YScAu₄Ga₂ intermetallic in R3̄m / r2SCAN meta-GGA / mean Bader basin volume (Y) 14.4 Å³ / mean Bader basin volume (Sc) 10.1 Å³ / mean Bader basin volume (Au) 23.6 Å³ / mean Bader basin volume (Ga) 15.7 Å³
AlAsO₄ (aluminum arsenate) in P3₁21 / r²SCAN shifted to the HSE06 gap / onset of direct absorption at 1 per μm 7.04 eV / computed onset above band gap 0.76 eV / onset of direct absorption at 10 per μm 7.36 eV / direct absorption at 589 nm 0.00 per μm / efficiency of an ideal solar cell 0.5 μm thick by direct absorption 0.0 %